Simulation summary

formula & case & method & remark & excess specific resistance relative to the clean boundary [fΩ m²] & RA [fΩ m²] & ⟨R⟩, average electron reflection probability [%] & areal Landauer conductance [×10¹⁵ S/m²] \\
\hline
O at the (10-12)[1-210] symmetric tilt boundary in hexagonal close-packed Ru & interstitial, 2.92 solute atoms/nm² & LAK + Landauer transport & the same calculation in r2SCAN missed its lab check on pure metals' clean boundaries & 0.035 & 0.585 & 50.5 & 0.8639 \\
Al at the Σ11 (113)[1-10] symmetric tilt grain boundary in fcc Cu & substituting for Cu, 4.72 solute atoms per nm² & LAK + Landauer transport & the same calculation in r2SCAN missed its lab check on pure metals' clean boundaries; may not be converged & 0.11 & 0.177 & 16.7 & 0.9427 \\